Relaxed structures from a DFT study of Si on Hf's site near the interface of HfO2/SiO2 on Si(001)

They can include metastable forms and reference structures, such as a clean host or a free molecule. Learned potentials proposed many of the starting structures, and made any amorphous part.

A periodic cell (H4Hf32O130Si123, charge -1, net moment 1 μB), relaxed in HSE06:
289
Lattice="10.8885 0 0 0 10.8885 0 1.0762 -0.3654 37.9438" pbc="T T T"
O 2.862 2.712 0.193
O 8.332 8.095 0.244
Si 9.473 9.251 0.328
Si 4.042 3.833 0.36
Si 2.023 7.045 0.403
Si 1.601 1.724 0.492
Si 4.116 9.381 0.469
Si 7.527 1.788 0.6
Si 7.213 6.965 0.569
Si 9.185 3.569 0.668
Si 0.263 8.134 1.583
Si 2.839 0.042 1.664
Si 5.691 2.762 1.697
Si 8.494 0.013 1.753
Si 3.036 5.46 1.758
Si 5.644 8.194 1.795
Si 0.11 2.764 1.91
Si 8.319 5.377 1.856
Si 4.285 1.371 3.02
Si 9.803 6.789 3.04
Si 1.541 9.523 3.038
Si 1.572 4.162 3.114
Si 7.048 9.573 3.091
Si 9.792 1.287 3.235
Si 6.933 4.093 3.202
Si 4.352 6.799 3.168
Si 5.645 0.027 4.418
Si 2.944 2.741 4.403
Si 2.927 8.19 4.412
Si 8.424 8.166 4.398
Si 8.361 2.703 4.464
Si 0.23 5.492 4.478
Si 0.273 10.833 4.521
Si 5.655 5.465 4.564
Si 1.623 1.374 5.809
Si 6.997 1.367 5.807
Si 4.263 4.081 5.828
Si 9.745 4.09 5.795
Si 7.075 6.837 5.825
Si 1.586 6.852 5.807
Si 4.298 9.543 5.786
Si 9.754 9.498 5.821
Si 8.383 0.006 7.117
Si 0.23 2.733 7.135
Si 5.653 2.733 7.146
Si 2.93 5.482 7.142
Si 5.679 8.195 7.142
Si 2.97 0.023 7.167
Si 8.411 5.453 7.17
Si 0.227 8.165 7.174
Si 4.333 1.384 8.527
Si 9.733 1.373 8.478
Si 1.578 4.126 8.485
Si 7.013 4.09 8.497
Si 4.312 6.82 8.497
Si 9.763 6.814 8.537
Si 1.591 9.536 8.505
Si 7.05 9.555 8.497
Si 11.074 -0.01 9.811
Si 8.363 2.722 9.837
Si 2.974 2.8 9.81
Si 5.67 5.458 9.847
Si 2.977 8.195 9.849
Si 5.72 0.03 9.851
Si 11.123 5.455 9.866
Si 8.389 8.191 9.855
Si 1.583 1.397 11.039
Si 4.336 4.115 11.245
Si 9.7 4.109 11.167
Si 1.607 6.835 11.2
Si 7.015 6.834 11.197
Si 4.391 9.543 11.186
Si 9.723 9.551 11.244
Si 7.047 1.368 11.267
Si 3.007 0.118 12.347
Si 11.07 2.669 12.373
Si 8.377 5.5 12.538
Si 11.128 8.193 12.546
Si 5.697 2.745 12.619
Si 2.993 5.528 12.569
Si 5.717 8.187 12.611
Si 8.349 -0.03 12.668
Si 1.531 4.059 13.642
Si 1.709 9.633 13.671
Si 4.297 1.34 13.899
Si 9.806 1.346 13.878
Si 9.754 6.853 13.924
Si 7.051 4.146 13.961
Si 4.294 6.913 14.018
Si 7.032 9.492 14.137
Si 2.621 2.549 14.999
Si 10.954 5.194 15.02
Si 0.593 0.209 15.077
Si 8.748 2.996 15.127
Si 3.313 8.779 15.131
Si 5.109 10.413 15.184
Si 5.911 5.765 15.273
Si 8.267 7.874 15.477
O 1.586 1.414 15.57
O 9.86 4.102 15.638
O 7.091 6.783 15.758
H 0.847 5.795 16.124
O 3.013 3.439 16.314
O 8.16 2.246 16.463
O 11.207 10.234 16.455
H 5.367 -0.062 16.595
O 2.504 8.629 16.587
O 5.238 5.322 16.692
O 8.897 8.119 17.003
Si 1.311 9.362 17.408
Si 2.593 3.458 17.864
Si 7.909 2.71 17.981
O 6.465 3.44 18.03
O 10.053 5.972 18.034
O 1.089 4.062 18.09
Si 5.357 4.614 18.117
Si 9.832 7.562 18.214
O 11.272 8.28 18.167
O 2.662 1.949 18.404
O 9.239 3.531 18.441
O 1.988 10.3 18.535
O 3.842 4.227 18.582
Si 10.509 4.538 18.634
O 7.714 1.446 18.942
Si 2.075 0.796 19.332
O 5.974 5.557 19.29
O 9.191 7.827 19.72
O 0.575 1.3 19.765
O 6.851 10.015 19.824
Si 7.664 0.476 20.208
O 10.663 4.706 20.23
O 4.135 8.146 20.487
O 9.232 0.169 20.576
O 2.981 0.639 20.657
Si 6.293 5.178 20.83
Si 10.529 0.997 21.021
Hf 5.941 8.745 20.994
O 7.726 4.508 21.145
O 3.013 5.862 21.302
Si 9.193 7.978 21.334
O 5.109 4.222 21.419
O 7.036 1.121 21.549
O 6.231 6.627 21.573
Si 3.15 7.471 21.572
O 1.74 8.198 21.697
Hf 9.639 4.408 21.808
O 10.093 2.343 21.892
Si 3.671 4.588 22.032
O 7.752 8.429 21.989
O 10.2 8.944 22.047
O 9.317 6.515 22.116
O 11.417 0.289 22.196
O 2.761 3.264 22.15
O 5.389 9.999 22.423
Hf 2.938 1.107 22.549
O 11.192 4.758 23.137
O 3.831 7.644 23.061
Hf 0.888 9.262 23.123
Hf 7.502 6.64 23.319
Hf 6.513 0.777 23.422
O 2.79 10.204 23.542
O 4.635 1.507 23.666
O 1.545 1.887 23.721
O 3.623 4.949 23.673
O 6.435 4.961 23.742
Hf 10.433 1.588 23.947
O 8.354 2.014 23.93
O 8.789 4.838 23.99
Hf 4.575 9.126 24.136
Hf 1.818 3.853 24.16
O 5.923 7.495 24.373
O 11.576 7.754 24.518
Hf 10.354 6.034 24.644
O 10.695 -0.223 24.707
O 6.456 10.071 24.66
O 8.72 7.422 24.774
Hf 7.424 3.576 24.978
Hf 5.009 5.765 24.992
O 10.967 3.008 25.291
O 1.266 5.408 25.44
O 6.552 1.615 25.459
O 5.452 3.873 25.622
O 2.702 2.99 25.827
O 3.37 8.633 25.783
Hf 4.526 2.143 25.915
Hf 1.941 7.162 26.156
O 4.606 0.019 26.379
O 6.777 6.048 26.359
O 3.638 6.053 26.421
O 8.655 9.714 26.448
O 9.837 6.055 26.592
Hf 6.786 10.591 26.619
O 1.618 0.699 26.814
Hf 8.322 7.591 26.767
Hf 10.494 10.46 26.763
O 7.744 3.76 27.021
O 1.106 9.003 26.959
O 9.988 1.457 27.071
Hf 2.884 10.141 27.094
Hf 1.021 2.686 27.214
O 6.592 8.759 27.517
Si 6.896 5.053 27.677
O 4.794 2.274 27.82
O 7.331 0.968 28.122
O 1.672 6.753 28.108
O 10.372 3.868 28.182
O 9.792 7.863 28.186
O 2.347 3.805 28.318
Hf 8.852 2.43 28.427
O 5.472 4.874 28.358
Hf 3.583 5.61 28.528
O 7.984 5.945 28.522
Hf 9.99 5.797 28.777
O 4.362 7.369 28.898
O 10.581 10.312 28.857
O 2.631 9.705 29.029
Hf 11.574 8.458 29.06
O 1.038 1.822 29.299
Hf 5.751 1.721 29.369
Hf 5.761 8.571 29.414
O 5.29 10.565 29.425
O 7.29 3.174 29.543
O 3.806 1.519 30.119
Hf 2.417 2.998 30.199
O 11.002 6.877 30.198
O 9.376 1.834 30.253
O 3.12 5.031 30.387
O 7.325 8.037 30.419
Hf 10.897 0.481 30.583
Hf 3.509 10.444 30.656
O 9.51 4.642 30.769
O 11.695 9.334 30.924
O 4.664 8.88 31.181
O 5.807 2.55 31.389
Hf 7.887 3.272 31.476
O 1.063 3.774 31.541
O 1.886 0.85 31.659
Si 10.585 4.519 31.968
Si 7.695 8.357 31.952
O 3.413 3.351 32.199
O 7.081 4.948 32.181
O 2.454 7.244 32.195
O 9.164 7.829 32.245
Hf 11.138 7.862 32.228
O 7.505 9.938 32.241
O 9.911 0.084 32.296
Hf 2.548 5.22 32.455
O 7.842 1.669 32.592
Si 4.753 2.583 32.619
O 11.257 5.814 32.656
O 3.018 9.831 32.784
Si 8.431 0.214 32.92
O 6.526 7.607 32.871
O 4.18 1.076 32.95
O 4.726 5.989 32.983
Hf 4.06 8.004 33.016
Si 2.644 0.478 33.086
O 9.826 3.591 33.094
Si 6.37 5.962 33.184
O 5.389 3.292 33.936
O 11.161 8.702 34.004
O 1.834 0.817 34.392
O 2.456 5.257 34.41
O 8.224 0.045 34.537
O 7.142 5.837 34.609
Si 9.988 3.44 34.766
O 3.388 7.668 34.855
O 8.799 2.472 35.22
O 11.51 2.926 35.157
O 9.588 4.895 35.318
O 9.241 7.443 35.309
O 3.474 2.506 35.408
Si 10.734 8.116 35.44
Si 1.932 1.97 35.541
Si 5.1 2.768 35.466
Si 2.443 6.477 35.471
Si 7.818 1.221 35.577
O 6.205 1.552 35.562
Si 8.455 6.049 35.556
O 11.812 6.959 35.763
O 5.441 3.773 36.693
O 10.805 9.199 36.667
O 2.885 5.906 36.922
O 1.847 1.264 36.987
O 8.195 0.791 37.072
O 7.86 5.979 37.055
H 5.841 9.591 37.202
H 10.723 3.631 37.275
O 4.116 7.884 37.919

A periodic cell (H8Hf65O260Si245), relaxed in HSE06:
578
Lattice="10.8885 10.8885 0 -10.8885 10.8885 0 1.0762 -0.3654 37.9438" pbc="T T T"
O -2.565 8.101 0.221
O -8.033 13.588 0.207
O 2.86 13.608 0.161
O -2.561 18.987 0.236
Si -1.418 9.25 0.265
Si -6.858 14.713 0.347
Si 4.041 14.728 0.283
Si -1.421 20.142 0.284
Si 2.014 7.03 0.356
Si -6.787 9.367 0.426
Si 4.11 9.375 0.426
Si 1.595 12.618 0.43
Si 2.001 17.923 0.382
Si 1.591 1.707 0.465
Si -3.674 6.953 0.506
Si 7.522 12.676 0.548
Si -3.69 17.86 0.531
Si -1.697 3.566 0.62
Si -3.377 12.671 0.593
Si -1.714 14.455 0.637
Si 0.254 8.129 1.536
Si -8.055 10.917 1.637
Si 2.829 10.932 1.613
Si 5.684 13.652 1.643
Si 0.248 19.021 1.559
Si 3.019 5.453 1.732
Si -5.25 8.178 1.743
Si -2.397 10.889 1.718
Si 8.48 10.9 1.712
Si -5.209 13.645 1.69
Si 3.033 16.335 1.716
Si -2.567 5.371 1.81
Si 5.632 8.193 1.766
Si -2.582 16.264 1.82
Si 0.099 2.756 1.881
Si 0.103 13.646 1.867
Si -1.09 6.783 2.994
Si -9.357 9.514 3.008
Si 1.532 9.52 2.988
Si -3.851 9.557 3.042
Si -6.614 12.243 2.992
Si 4.277 12.256 2.965
Si -1.099 17.67 3.002
Si 1.56 4.152 3.082
Si -6.543 6.788 3.122
Si 4.339 6.792 3.132
Si 7.037 9.57 3.051
Si 1.566 15.039 3.068
Si -1.111 1.28 3.198
Si -3.961 4.089 3.15
Si -1.1 12.168 3.193
Si -3.961 14.982 3.174
Si -2.542 2.696 4.436
Si 0.215 5.482 4.446
Si -7.971 8.173 4.385
Si -2.477 8.152 4.362
Si 2.912 8.185 4.381
Si -5.251 10.897 4.386
Si 5.63 10.911 4.379
Si -7.957 13.615 4.378
Si -2.533 13.583 4.437
Si 2.935 13.615 4.366
Si 0.218 16.366 4.439
Si -2.481 19.045 4.367
Si -5.242 5.452 4.525
Si -10.632 10.823 4.492
Si 0.264 10.822 4.486
Si -5.247 16.346 4.537
Si -1.156 4.081 5.765
Si 4.255 4.07 5.798
Si -3.827 6.821 5.789
Si 1.572 6.841 5.775
Si -6.598 9.527 5.756
Si -1.146 9.487 5.782
Si 4.287 9.535 5.751
Si -9.281 12.247 5.78
Si -3.901 12.239 5.774
Si 1.612 12.248 5.773
Si 6.98 12.243 5.775
Si -1.15 14.967 5.766
Si 4.253 14.958 5.79
Si -3.829 17.715 5.795
Si 1.572 17.72 5.775
Si -1.15 20.373 5.789
Si 0.215 2.717 7.118
Si 2.916 5.467 7.123
Si -5.221 8.176 7.124
Si 5.663 8.183 7.123
Si -7.933 10.894 7.147
Si -2.516 10.876 7.101
Si 2.955 10.897 7.147
Si 8.364 10.875 7.1
Si -5.244 13.607 7.128
Si 0.22 13.604 7.118
Si 5.636 13.609 7.127
Si 2.913 16.346 7.123
Si -2.494 5.438 7.151
Si 0.211 8.153 7.154
Si -2.492 16.327 7.15
Si 0.21 19.034 7.154
Si -1.171 1.35 8.455
Si -3.89 4.072 8.478
Si 1.566 4.108 8.467
Si -6.59 6.795 8.473
Si -1.14 6.799 8.516
Si 4.3 6.803 8.477
Si -9.313 9.516 8.48
Si -3.851 9.535 8.48
Si 1.575 9.524 8.485
Si 7.029 9.537 8.485
Si -1.166 12.243 8.462
Si -6.567 12.255 8.505
Si 4.314 12.257 8.507
Si -3.884 14.963 8.483
Si 1.564 14.991 8.474
Si -1.142 17.683 8.521
Si 2.963 2.78 9.808
Si -5.239 5.433 9.841
Si 5.656 5.44 9.845
Si -7.932 8.167 9.837
Si 2.958 8.177 9.841
Si -5.182 10.901 9.845
Si 0.173 10.862 9.814
Si 5.695 10.903 9.848
Si 11.06 10.856 9.803
Si -2.534 13.591 9.84
Si 8.347 13.583 9.828
Si 2.954 13.661 9.819
Si 0.218 5.436 9.857
Si -2.514 8.169 9.856
Si 8.368 8.166 9.857
Si 0.213 16.318 9.867
Si 1.572 1.37 11.029
Si 1.562 12.263 11.057
Si -1.199 4.076 11.151
Si 4.322 4.098 11.247
Si -3.892 6.804 11.187
Si 1.59 6.814 11.191
Si 6.993 6.812 11.204
Si -6.517 9.516 11.165
Si -1.179 9.53 11.243
Si 4.36 9.531 11.18
Si 9.707 9.527 11.237
Si -1.202 14.972 11.184
Si 4.318 14.979 11.246
Si 1.588 17.696 11.195
Si -3.856 12.239 11.265
Si 7.028 12.234 11.262
Si -7.899 10.971 12.347
Si 0.179 2.646 12.375
Si 2.97 10.97 12.382
Si 0.173 13.538 12.415
Si -2.539 5.451 12.53
Si 0.22 19.053 12.548
Si 2.972 5.513 12.575
Si -5.195 8.161 12.603
Si 0.224 8.164 12.551
Si 5.689 8.181 12.614
Si -5.204 13.613 12.634
Si 5.678 13.605 12.63
Si -2.544 16.357 12.566
Si 2.967 16.387 12.578
Si -2.555 10.841 12.673
Si 8.332 10.837 12.667
Si 1.53 4.03 13.649
Si -9.198 9.6 13.67
Si 1.669 9.597 13.715
Si 1.528 14.928 13.689
Si -1.155 6.801 13.892
Si -6.603 12.189 13.891
Si -1.106 12.206 13.903
Si 4.277 12.202 13.91
Si 9.799 12.204 13.865
Si -1.152 17.716 13.927
Si -6.617 6.887 14.011
Si 4.254 6.924 14.019
Si -3.877 15.011 14.004
Si 7.033 14.995 13.974
Si -3.881 9.464 14.12
Si 7.011 9.478 14.138
Si 2.62 2.511 15.007
Si 0.054 5.164 15.018
Si 2.612 13.399 15.047
Si 0.578 0.179 15.079
Si -2.146 2.951 15.134
Si -7.6 8.745 15.137
Si 0.556 11.062 15.129
Si 0.046 16.067 15.05
Si 3.285 8.779 15.189
Si -5.793 10.382 15.191
Si 5.101 10.403 15.206
Si -2.164 13.854 15.162
Si -5.012 5.728 15.278
Si 5.856 5.777 15.284
Si -2.648 7.825 15.425
Si 8.247 7.854 15.475
O 1.569 1.386 15.564
O -1.035 4.066 15.621
O 1.559 12.269 15.572
O -1.052 14.972 15.64
O -3.829 6.751 15.742
O 7.072 6.763 15.74
H 0.85 5.787 16.096
H 0.819 16.681 16.152
O 3.051 3.376 16.314
O 3.015 14.208 16.395
O 0.297 21.085 16.443
O 0.312 10.236 16.526
O -2.712 13.09 16.497
O 8.179 13.061 16.455
H -5.526 10.8 16.597
H 5.374 10.827 16.61
O 2.472 19.469 16.581
O 5.112 5.442 16.693
O 2.511 8.671 16.662
O 5.181 16.18 16.683
O -1.967 8.082 16.906
O -2.012 18.993 16.986
Si 1.281 20.213 17.409
Si 1.29 9.363 17.5
Si 2.602 3.408 17.865
O -0.827 5.905 17.928
Si 2.559 14.275 17.943
O 6.447 14.278 17.932
O -4.4 14.487 17.851
O 1.081 3.988 18.019
Si 7.895 13.547 17.968
Si -3.029 13.639 17.984
O -0.881 16.836 18.03
Si 5.319 4.682 18.092
Si -1.077 7.488 18.134
O 1.06 14.919 18.083
Si 5.332 15.435 18.095
O 0.354 8.231 18.171
Si -1.099 18.428 18.215
O 0.35 19.137 18.165
O -1.664 3.485 18.42
O -8.198 12.792 18.413
O -8.904 10.26 18.512
O -1.664 14.387 18.473
O 3.831 4.216 18.575
Si -0.378 4.486 18.582
O 2.595 12.798 18.565
O 3.829 15.066 18.605
O 1.934 10.268 18.672
Si -0.399 15.411 18.655
O 7.647 12.303 18.939
O -3.452 12.444 18.953
O -4.902 5.474 19.253
O 5.937 5.604 19.271
Si -8.797 11.636 19.339
Si 2 11.65 19.514
O -1.843 7.703 19.573
O -1.773 18.734 19.69
O 0.597 1.267 19.763
O -4.217 10.107 19.896
O 0.485 12.132 19.881
O 6.756 10.046 19.952
O -0.18 4.697 20.16
Si 7.646 11.382 20.25
O -0.189 15.632 20.23
Si -3.448 11.505 20.252
O 9.234 11.074 20.53
O -1.87 11.221 20.54
O -7.892 11.408 20.644
Si -4.521 5.102 20.784
Si -4.517 16.107 20.788
O 2.864 11.484 20.858
Si -0.359 0.998 21.016
O -3.077 4.475 21.115
Hf -4.833 8.721 21.125
Si -0.555 11.949 21.077
O -3.079 15.444 21.059
Si -1.65 7.934 21.168
Hf 5.978 8.806 21.258
Si -1.691 18.93 21.301
O 5.226 14.998 21.399
O -5.643 15.09 21.386
O 3.182 5.809 21.528
O -4.55 6.578 21.464
O 6.372 6.687 21.493
O -0.554 8.963 21.565
O 7.129 12.071 21.605
O -4.027 12.183 21.593
O 3.196 16.616 21.619
O 4.115 8.249 21.726
Hf -1.151 4.417 21.787
Hf -1.206 15.38 21.833
O -0.777 2.353 21.877
O -6.678 8.186 21.878
O -3.031 8.444 21.934
O -0.872 13.341 21.919
O -0.599 19.894 21.867
O 2.834 3.147 21.954
Si 3.801 4.411 22.04
O -1.509 6.525 22.021
O 1.513 7.733 22.108
O 7.815 8.577 22.067
O 2.779 14.026 22.145
O -1.59 17.488 22.092
O 1.647 18.746 22.071
O 0.531 0.325 22.213
Si 3.837 15.224 22.162
Si 2.987 7.233 22.269
O 0.095 11.186 22.348
Si 3.03 18.049 22.317
O -5.254 10.066 22.481
O 5.4 10.253 22.549
Hf -7.957 11.996 22.526
Hf 3.074 11.935 22.771
O 0.384 4.746 23.122
Hf 0.66 9.256 23.105
Hf -3.303 6.546 23.244
O 0.357 15.741 23.158
Hf 0.807 20.183 23.18
Hf 7.552 6.69 23.344
O 2.565 9.961 23.251
O -8.127 10.112 23.449
Hf -4.459 11.736 23.493
Hf 6.562 11.736 23.475
O 4.865 12.811 23.514
O 1.597 1.926 23.739
O 3.764 4.639 23.693
O -6.32 12.413 23.658
O 1.52 12.716 23.726
O -4.437 15.936 23.737
O -4.422 4.932 23.788
O 3.812 15.444 23.818
Hf -0.408 1.629 23.948
O -2.032 4.838 23.892
O 3.346 7.242 23.936
Hf -6.341 9.038 23.949
O -4.982 7.491 24.043
Hf -0.532 12.447 23.974
O -2.572 12.918 23.972
O 8.433 12.875 23.982
O -2.072 15.791 23.991
O 3.349 18.022 23.976
O 5.852 7.632 24.062
Hf 4.404 9.223 24.124
Hf 1.865 3.88 24.224
Hf 1.79 14.711 24.177
O 0.531 7.855 24.628
O 0.607 18.718 24.619
Hf -0.479 6.043 24.663
O -2.197 7.395 24.704
O -0.301 10.624 24.729
O 10.705 10.68 24.687
Hf -0.497 16.946 24.741
O -4.776 10.131 24.81
O -2.158 18.381 24.802
Hf 4.94 5.915 24.884
O 6.192 10.176 24.876
O 3.666 11.25 25.031
Hf -3.489 14.536 24.983
Hf 7.511 14.478 25
Hf 5.044 16.726 24.97
O 0.108 3.067 25.303
O 0.056 13.974 25.263
O 1.356 5.513 25.401
O -4.4 12.604 25.488
O 6.568 12.578 25.465
O 1.343 16.363 25.462
Hf 4.501 13.087 25.658
O -5.417 14.924 25.671
O -7.316 8.839 25.832
O 2.709 3.017 25.903
O 2.682 13.906 25.887
O 5.579 14.874 25.919
Hf 2.092 7.353 26.016
O 3.634 8.829 25.984
Hf 2.147 18.161 25.989
Hf -6.307 13.223 26.152
O -4.195 6.239 26.308
O 6.746 6.232 26.283
O 3.718 6.128 26.425
O -2.345 9.712 26.419
O -1.09 6.021 26.543
O 8.659 9.833 26.463
O 3.765 16.941 26.494
O -1.101 16.93 26.637
Hf -2.588 7.572 26.728
Hf -4.189 10.562 26.698
Hf 6.852 10.713 26.706
O 1.567 0.748 26.801
Hf 8.31 7.684 26.786
Hf -0.458 10.417 26.781
Hf 10.556 10.499 26.77
O -6.264 11.186 26.808
O 1.39 11.689 26.823
O -2.895 3.765 26.896
O 1.254 9.177 26.869
Hf 2.963 10.515 26.91
O 1.164 19.92 26.9
O -1.055 12.346 27.021
O -3.185 14.776 27.019
O -0.89 1.488 27.092
Hf -7.977 10.25 27.096
Hf 1.028 2.746 27.236
Hf 0.863 13.6 27.179
O 4.676 11.839 27.302
O -4.4 8.757 27.567
O 6.6 8.905 27.569
Si -4.058 16.094 27.589
Hf -4.357 4.948 27.895
O 1.743 6.869 27.973
O -0.925 7.989 27.96
O -6.071 13.476 28.041
O 7.271 12.086 28.138
O 1.953 17.803 28.058
O -1.063 18.796 28.148
O -0.455 3.945 28.188
O -3.647 11.863 28.155
O -0.644 14.776 28.199
O 2.333 3.878 28.326
O 5.465 5.063 28.35
O 2.157 14.733 28.309
Hf -1.992 2.552 28.366
Hf -2.14 13.326 28.424
Hf 3.574 5.737 28.509
O -2.812 6.172 28.508
O 4.885 14.643 28.454
Hf 3.386 16.353 28.492
O -2.985 16.989 28.473
Hf -0.85 5.916 28.676
O 10.652 10.329 28.845
Hf -1.023 16.696 28.786
O -5.661 6.405 28.855
Hf 0.84 8.559 28.948
O 2.726 9.886 28.91
O -0.309 10.343 28.854
O 4.338 7.468 28.97
O -8.167 9.589 28.96
Hf 0.745 19.328 28.997
Hf 5.584 12.827 29.185
O 1.056 1.859 29.311
O 0.905 12.774 29.318
Hf -5.099 8.305 29.424
Hf 5.736 8.689 29.448
Hf -5.167 12.538 29.447
O 7.293 14.366 29.407
O -5.531 10.418 29.644
O 5.37 10.715 29.623
O -3.668 14.056 29.57
O 3.699 12.514 29.897
O 0.16 7.001 30.096
O -7.125 12.294 30.097
O 0.153 17.734 30.108
Hf 2.483 3.03 30.158
O 9.339 12.79 30.231
Hf 2.295 13.909 30.194
O -1.596 12.713 30.253
O 3.132 5.077 30.374
O 7.31 8.083 30.395
O -3.489 8.199 30.404
O 2.891 16.016 30.378
Hf -7.347 10.304 30.622
Hf 3.525 10.533 30.592
Hf -0.022 11.386 30.564
Hf 10.92 11.404 30.559
O -1.355 4.671 30.746
O -1.413 15.535 30.782
O 0.915 9.4 30.863
O 0.881 20.201 30.876
O -6.441 8.469 30.963
O 4.622 8.932 31.193
O 5.832 13.416 31.24
O -5.084 13.372 31.421
Hf 7.938 14.166 31.385
O 1.1 3.764 31.503
Hf -3.03 14.14 31.476
O 1.888 11.819 31.6
O 1.897 0.76 31.68
O 1.013 14.615 31.656
Si -0.262 4.526 31.916
Si 7.693 8.382 31.924
Si -3.148 8.397 31.969
Si -0.357 15.407 31.993
O -3.802 4.925 32.115
Hf 0.304 7.903 32.128
O 3.464 14.292 32.079
O 3.446 3.37 32.155
O 2.453 7.28 32.169
O -1.687 7.849 32.219
O 7.501 9.956 32.236
O 9.902 10.99 32.238
O -3.844 15.827 32.162
O -1.718 18.736 32.179
Hf 0.252 18.758 32.18
O -3.403 9.944 32.342
O -0.984 10.958 32.292
O 2.397 18.103 32.289
Hf 2.575 5.25 32.405
Si 4.786 13.482 32.49
Hf 2.476 16.081 32.466
O 0.406 5.843 32.563
O 7.847 12.602 32.569
Si -6.136 13.483 32.643
O 0.318 16.716 32.642
O -3.036 12.57 32.654
O -4.348 7.582 32.795
O 6.538 7.621 32.846
O -7.674 9.818 32.757
O 2.975 9.868 32.793
O 4.175 11.987 32.806
Si 8.426 11.135 32.872
O 4.712 6.03 32.959
Hf -6.821 7.925 33.011
Hf 4.039 8.06 32.992
Si -2.443 11.115 32.955
Si 2.631 11.407 33.021
O -6.7 12.009 33.037
O 4.752 16.838 32.991
O -1.015 3.6 33.058
Si -4.491 5.939 33.13
Si 6.353 5.982 33.147
Si -8.19 11.331 33.074
O -1.127 14.505 33.125
O 5.403 14.153 33.839
O 0.304 8.691 33.947
O -5.508 14.223 33.948
O 0.269 19.605 33.96
O 1.823 11.781 34.321
O 1.878 0.735 34.396
O 2.447 5.258 34.375
O 2.426 16.1 34.425
O -3.698 5.818 34.545
O 8.252 10.96 34.496
O 7.132 5.851 34.577
O -2.611 10.95 34.578
Si -0.869 3.436 34.719
O 3.383 7.68 34.847
Si -0.925 14.356 34.784
O 3.401 18.504 34.857
O 0.635 2.875 35.126
O 8.81 13.389 35.2
O 0.606 13.853 35.158
O -1.245 4.895 35.288
O -1.632 7.447 35.268
O -2.097 13.391 35.29
O -1.308 15.814 35.339
O -1.661 18.358 35.28
O 3.471 2.496 35.422
Si 2.443 6.477 35.429
Si -0.135 8.117 35.376
O 3.482 13.414 35.355
Si 5.109 13.663 35.378
Si -0.162 19.017 35.391
Si 1.942 1.922 35.51
Si -2.392 6.039 35.496
Si 7.831 12.132 35.525
O 6.215 12.455 35.513
Si 1.929 12.9 35.488
Si -5.795 13.66 35.456
Si -2.453 16.964 35.522
Si 2.42 17.34 35.458
Si -3.074 12.125 35.586
O -4.686 12.448 35.553
O 0.911 17.86 35.734
O 0.929 6.966 35.755
O -0.088 9.203 36.617
O 5.436 14.667 36.623
O -0.091 20.092 36.633
O -5.455 14.657 36.696
O 2.883 5.892 36.887
O 1.853 12.171 36.931
O 2.837 16.772 36.923
O 1.845 1.233 36.972
O -3.007 5.966 36.997
O 8.189 11.687 37.027
O -3.061 16.903 37.023
O -2.737 11.671 37.089
H -0.134 3.636 37.24
H -5.072 9.579 37.158
H 5.84 9.578 37.162
H -0.166 14.526 37.254
O -6.795 7.871 37.898
O 4.111 7.872 37.903
